DFT results

r2SCAN-D4//ωB97X-D3(BJ) run on gas-phase dissociative ionization e⁻ + nPrSH → nPr⁺ (rearranged) + SH + 2 e⁻, parent molecule: 1-propanethiol (remark: not checked against measurements) finished: thermochemical threshold energy at 0 K = 10.15 eV
ωB97M-V//ωB97X-D3(BJ) run on dissociative ionization of gaseous BF(OH)2 into B(OH)2 + F⁺ + 2 e⁻ by electron impact (remark: not checked against measurements) finished: thermochemical threshold energy at 0 K = 24.69 eV